{"compound": "Ti1 V2 W1", "space_group": "Fm-3m", "method": "WC", "density of states within about 0.2 eV of the Fermi level [states/eV per atom]": 1.682, "mean Fermi velocity [10⁵ m/s]": 3.772}
{"compound": "CoNiB", "space_group": "Ima2", "system": "(010) surface, 9.9 Å film", "method": "LDA", "density of states within about 0.2 eV of the Fermi level [states/eV per atom]": 1.017, "spin polarisation near the Fermi level [%]": -18.40, "largest spin moment on one atom [μB]": 1.239}
{"compound": "HfTiSi4", "space_group": "Amm2", "system": "(010) surface, 3.6 Å film", "method": "LDA", "density of states within about 0.2 eV of the Fermi level [states/eV per atom]": 0.941}
{"compound": "C1 Hf2 N3 Ti2", "space_group": "R-3m", "system": "(11-20)-oriented surface, t_film = 7.8 Å", "method": "GGA-PBE", "density of states within about 0.2 eV of the Fermi level [states/eV per atom]": 0.498}
{"compound": "Ta2Si (ditantalum silicide)", "space_group": "I4/mcm", "system": "(101)-oriented surface, t_film = 9.7 Å", "method": "LDA", "density of states within about 0.2 eV of the Fermi level [states/eV per atom]": 0.821}
{"compound": "Cu1 O4 Sr2", "system": "(001)-oriented film, approximately 12 Å thick, indexed in the ordered unit cell, with Pb on the outermost Sr sites", "method": "WC", "remark": "doubtful", "density of states within about 0.2 eV of the Fermi level [states/eV per atom]": 0.328}
{"compound": "Ag1 Ta1 W3", "space_group": "Cm", "system": "(010)-oriented surface, t_film = 4.6 Å", "method": "GGA-PBEsol", "density of states within about 0.2 eV of the Fermi level [states/eV per atom]": 1.055}
{"compound": "VSe2", "space_group": "P-3m1", "system": "sheet, 1 layer", "method": "LDA", "remark": "not the ground state", "density of states within about 0.2 eV of the Fermi level [states/eV per atom]": 0.849, "largest spin moment on one atom [μB]": 0.001}
{"compound": "Ge2 La1 Ni2", "space_group": "I4/mmm", "system": "(100)-oriented surface, t_film = 6.2 Å", "method": "GGA-PBEsol", "density of states within about 0.2 eV of the Fermi level [states/eV per atom]": 0.615}
{"compound": "MoFe2B4", "space_group": "Immm", "system": "(001) surface, 6.3 Å film", "method": "LDA", "density of states within about 0.2 eV of the Fermi level [states/eV per atom]": 0.571, "spin polarisation near the Fermi level [%]": -41.02, "largest spin moment on one atom [μB]": 1.772}
{"compound": "PdAuSn8", "system": "(010) film, about 12 Å thick (on the ordered crystal's own axes), with Sb for the outermost Sn", "method": "GGA-PBEsol", "remark": "doubtful", "density of states within about 0.2 eV of the Fermi level [states/eV per atom]": 0.493}
{"compound": "FeB4 (iron tetraboride)", "space_group": "Pnnm", "system": "(010)-oriented surface, t_film = 5.3 Å", "method": "GGA-PBE", "remark": "doubtful", "density of states within about 0.2 eV of the Fermi level [states/eV per atom]": 0.486}
{"compound": "NiO (nickel oxide)", "space_group": "Fm-3m", "system": "(001)-oriented surface, t_film = 10.2 Å", "method": "GGA-PBEsol", "remark": "not the ground state; doubtful", "density of states within about 0.2 eV of the Fermi level [states/eV per atom]": 0.788, "spin polarisation near the Fermi level [%]": -26.94, "largest spin moment on one atom [μB]": 1.071}
{"compound": "Hf1 Sn2", "system": "(0001)-oriented film, roughly 13 Å in thickness, outermost Sn sites occupied by Pb", "method": "WC", "density of states within about 0.2 eV of the Fermi level [states/eV per atom]": 0.722}
{"compound": "Fe2As (diiron arsenide)", "space_group": "P4/nmm", "system": "(100)-oriented surface, t_film = 8.9 Å", "method": "GGA-PBEsol", "density of states within about 0.2 eV of the Fermi level [states/eV per atom]": 0.964, "largest spin moment on one atom [μB]": 2.549}
{"compound": "tetragonal diplatinum silicide", "method": "GGA-PBEsol", "density of states within about 0.2 eV of the Fermi level [states/eV per atom]": 0.254, "mean Fermi velocity [10⁵ m/s]": 10.45}
{"compound": "GeSe2 (germanium diselenide)", "space_group": "P-3m1", "method": "RPBE+SOC", "density of states within about 0.2 eV of the Fermi level [states/eV per atom]": 0.256, "mean Fermi velocity [10⁵ m/s]": 3.199}
{"compound": "zinc blende iron mononitride", "space_group": "F-43m", "system": "(110)-oriented surface, t_film = 10.3 Å", "method": "GGA-PBEsol", "remark": "doubtful", "density of states within about 0.2 eV of the Fermi level [states/eV per atom]": 0.733}
{"compound": "VAg3", "space_group": "Pm-3m", "method": "LDA (VWN)", "density of states within about 0.2 eV of the Fermi level [states/eV per atom]": 0.760, "mean Fermi velocity [10⁵ m/s]": 3.259, "spin polarisation near the Fermi level [%]": 35.06, "largest spin moment on one atom [μB]": 2.636}
{"compound": "PdCoO2 delafossite", "system": "(10-10)-oriented surface, t_film = 6.6 Å", "method": "GGA-PBEsol", "density of states within about 0.2 eV of the Fermi level [states/eV per atom]": 0.708}
{"compound": "W4Mo", "space_group": "R-3m", "method": "GGA-PBE", "density of states within about 0.2 eV of the Fermi level [states/eV per atom]": 0.490}
{"compound": "Ge1 Nb1 Sb1", "space_group": "P4/nmm", "method": "GGA-PBE", "density of states within about 0.2 eV of the Fermi level [states/eV per atom]": 0.244}
{"compound": "PtAs2 (platinum diarsenide)", "space_group": "P-3m1", "system": "(10-11)-oriented surface, t_film = 13.1 Å", "method": "GGA-PBE", "density of states within about 0.2 eV of the Fermi level [states/eV per atom]": 0.497}
{"compound": "Ag1 Co3", "space_group": "I4/mmm", "system": "(100)-oriented surface, t_film = 7.4 Å", "method": "PW91", "density of states within about 0.2 eV of the Fermi level [states/eV per atom]": 1.167, "spin polarisation near the Fermi level [%]": -75.46, "largest spin moment on one atom [μB]": 1.842}